With DFT-r2SCAN, we obtain for a (110) slab of cesium yttrium mercury selenide CsYHgSe₃ (No. 63) (12.2 Å slab) an electron affinity of 3.0 eV.
Calculations on a 2D slab of NbSe₂I₂ with DFT-HSE06 yield an electron affinity of 3.8 eV.
Calculations on the (100) surface of LiAg3Cl4 (I-42m) (14.5 Å film) with DFT-r2SCAN yield an electron affinity of 5.3 eV.
Calculations on SiGe(001) (No. 12) (20.1 Å film with H-terminated surfaces) with DFT-PBEsol (remark: doubtful: the cell's symmetry or starting geometry may have kept it from a lower structure) yield an electron affinity of 3.8 eV.
Calculations on a 2D slab of La₂SeF₂Cl₂ (No. 166) (number of layers: 1) with rev-vdW-DF2 yield an electron affinity of 4.1 eV.
Calculations on quartz-type germanium dioxide(101̄1) (13.8 Å slab) with DFT-r2SCAN yield an electron affinity of 6.8 eV.
With DFT-HSE06, we obtain for a (100) slab of potassium calcium arsenide KCaAs (No. 129) (10.1 Å slab) an electron affinity of 2.0 eV.
With DFT-HSE06, we obtain for the (010) surface of In2Ga3As2Sb3 (Imm2) (8.6 Å film) an electron affinity of 3.9 eV.
With mTASK, we obtain for a (110) slab of cadmium tin telluride CdSn₄Te₅ (No. 79) (13.9 Å slab) an electron affinity of 3.8 eV.
Calculations on a (100) slab of sodium lithium silver iodide NaLi₂AgI₄ (No. 121) (6.6 Å slab) with DFT-HSE06 yield an electron affinity of 3.0 eV.
With OFR2, we obtain for a (101) slab of sodium thallium oxide NaTlO₂ (No. 141) (12.8 Å slab) an electron affinity of 3.4 eV.
With DFT (LDA), we obtain for a (100) film of CuAsSe2 (about 8 Å thick (on the ordered crystal's own axes), with P for the outermost As) an electron affinity of 4.9 eV.
Calculations on a 2D slab of zirconium tin selenide Zr₄SnSe₁₀ with mBEEF yield an electron affinity of 5.5 eV.
With GAM, we obtain for a (001) slab of cesium zinc bromide CsZnBr₃ (No. 12) (17.4 Å slab) an electron affinity of 2.5 eV.
With DFT-PBEsol, we obtain for the (100) surface of BaAl2Te4 (P4/nbm) (12.7 Å film) an electron affinity of 3.6 eV.
With TM, we obtain for alpha-tellurium dioxide(101) (No. 92) (12.2 Å slab) an electron affinity of 3.5 eV.
With DFT-r2SCAN, we obtain for a (010)-cut slab of gallium aluminum nitride GaAl₂N₃ (~14 Å thick ({110} of the parent cubic lattice), outermost Al replaced by B) an electron affinity of 3.6 eV.
Calculations on a 2D slab of InGa₃Se₃S with rVV10 yield an electron affinity of 4.3 eV.
With TASK, we obtain for the (11-20) surface of Hf3N4 (R-3m) (8.5 Å film) an electron affinity of 0.8 eV.
Calculations on a (11-20) film of KZnP (about 8 Å thick, with Cs for the outermost K) with PBEsol+D3(BJ) yield an electron affinity of 1.8 eV.
With DFT-HSE06, we obtain for the (110) surface of Co2P2O7 (C2/m) (5.0 Å film) an electron affinity of 3.6 eV.
Calculations on a 2D slab of Mo₃S₅Te (No. 8) (thickness of 2 layers) with r2SCAN+D3(BJ) (remark: doubtful) yield an electron affinity of 3.8 eV.
With DFT-r2SCAN, we obtain for a (001) slab of rubidium iron sulfide RbFeS₂ (No. 15) (9.5 Å slab) an electron affinity of 4.6 eV.
Calculations on a (010) slab of rubidium carbide RbC (No. 62) (4.7 Å slab) with DFT-PBEsol yield an electron affinity of 0.5 eV.